Computed values

HSE06 run on gallium vacancy near the heterointerface of pseudomorphic Al0.25Ga0.75N grown on GaN(0001), 3.6 Å into the GaN from interface 1, the Ga face, (0001), of GaN against Al0.25Ga0.75N, at a site bonded to 4 N (remark: one site in one model; the defect moves or rebonds away from this site; this method missed its lab check) finished: isotropic N-14 hyperfine coupling constant of the atom with the largest spin density, charge state +2 = 66.3 MHz
HSE06 run on Al-vacancy defect near the interface between Al2O3 and Al0.25Ga0.75N(0001), 0.8 Å into the Al0.25Ga0.75N from interface 1, the Ga face, (0001), of Al0.25Ga0.75N against Al2O3, at a site bonded to 3 N + 1 O (remark: one site in one model; a broken-symmetry spin state; this method missed its lab check) finished: isotropic N-14 hyperfine coupling constant of the atom with the largest spin density, charge state 0 = 32.7 MHz